First-principles data

Na2Ag2ThS4 (C2/m, No. 12)
functional: r2SCAN
remark: without LO-TO splitting
highest zone-center phonon: 291 cm⁻¹

SnSi2Ge3 (I-4m2, No. 119), uniaxial strain ∥ [001]: +1%
functional: PBEsol on HSE06 bands with spin–orbit coupling
electron mobility at 300 K (mean over directions): 461.8 cm²/(V s)
electron mobility at 300 K (along the stress): 87.69 cm²/(V s)
electron mobility at 300 K (across the stress, on average): 648.8 cm²/(V s)
hole mobility at 300 K (mean over directions): 5084 cm²/(V s)
hole mobility at 300 K (along the stress): 4426 cm²/(V s)
hole mobility at 300 K (across the stress, on average): 5413 cm²/(V s)

CdZn4S4Se (Imm2)
functional: optPBE-vdW
hole mass (harmonic mean over directions): 0.357 m_e

PdAg3Zn4 (P4/mmm)
functional: N12
volume: 15 Å³ per atom

Cd3Pt4Li (I4/mmm, No. 139)
functional: optB86b-vdW
density of states within about 0.2 eV of the Fermi level: 0.313 states/eV per atom

NbWRu6Si4 (I4/mmm), at 6 GPa
functional: PBEsol
density of states within about 0.4 eV of the Fermi level: 0.485 states/eV per atom

AgInGeTeS3 (P1, No. 1)
functional: PET-OMat-S (machine-learned potential)
volume: 28 Å³ per atom

TiNbMoCu (F-43m, No. 216), (001) in-plane biaxial strain of -1%
functional: HSE06
lowest optical phonon at the zone centre (negative if imaginary): 172.1 cm⁻¹

ScTiP2 (R-3m)
functional: PBEsol
density of states within about 0.2 eV of the Fermi level: 0.501 states/eV per atom
mean Fermi velocity: 4.430 10⁵ m/s
shear modulus (Hill average): 76.78 GPa
Young's modulus (Hill average): 191.2 GPa
elastic constant C11: 221.8 GPa
elastic constant C12: 62.22 GPa

Hf6N2O (P-31m, No. 162), under 2.5 GPa
functional: TM
density of states within about 0.2 eV of the Fermi level: 0.665 states/eV per atom

SrZn5 (F-43m)
functional: r2SCAN
remark: without LO-TO splitting
highest zone-center phonon: 198 cm⁻¹

AgGaCl4 (I-4)
functional: PBEsol
volume: 28 Å³ per atom

V2MoAu (P4/mmm, No. 123)
functional: HSE06
elastic constant C13: 157.5 GPa
elastic constant C33: 307.5 GPa
elastic constant C44: 67.52 GPa
Poisson's ratio (Hill average): 0.377
longitudinal speed of sound in a polycrystal: 5.114 km/s
transverse speed of sound in a polycrystal: 2.272 km/s

Pb2Zn5S5Te2 (R3m)
functional: PBEsol
formation energy: -0.5 eV per atom

Ba2PbF6 (Immm), +1.6% biaxial strain in the (010) plane
functional: optB88-vdW
energy relative to the unstrained cell: 3.126 meV/atom
mean in-plane stress, positive in tension: 1.656 GPa

In2Ge2Ga2Te3Se3 (Amm2, No. 38)
functional: PET-MAD-S 1.6 (machine-learned potential)
remark: doubtful: the cell and its end members may not have kept one structure
energy of mixing from InGeGaTe3 and InGeGaSe3 in the I4mm structure: 16.86 meV/atom